Simulation summary

crystal; symmetry; system; functional; remark; formation enthalpy [eV]
ordered Mg0.5Cd0.25Zn0.25O; #123; neutral V(O) center (next to 4 Mg and 2 Zn), vs. pure elements, 32 atoms/cell; GGA-PBE; -; 5.0
ordered ScGa0.5Al0.5O3; #146; neutral Li(i) center, vs. pure elements, 40 atoms/cell; vdW-DF2; doubtful: it includes the strain energy of another functional's geometry; 1.8
ordered Hf0.25Zr0.75O2; #25; neutral V(O) center (site 2 of 6), vs. pure elements, 24 atoms/cell; GGA-PBE; -; 5.8
InGa2As3; #156; neutral In(Ga) center (site 2 of 2), vs. pure elements, 24 atoms/cell; PET-OMat-S (machine-learned potential); -; 0.2
B2 CoAl; #221; neutral V(Al) center, supercell size: 32 atoms, chemical potential limit: Co-rich; GGA-PBE; -; 1.9
GeSb2Se4; #166; neutral Ge(Se) center (next to 3 Ge and 3 Se), vs. pure elements, 28 atoms/cell; r²SCAN; doubtful: it includes the strain energy of another functional's geometry; -0.1
TaNbN; #156; neutral H(i) center, vs. pure elements, 27 atoms/cell; PET-OMat-S (machine-learned potential); -; 0.1
ordered MgSn0.5Ge0.5O3; #146; neutral V(Mg) center (site 1 of 2), vs. pure elements, 40 atoms/cell; r²SCAN; doubtful: it includes the strain energy of another functional's geometry; 9.5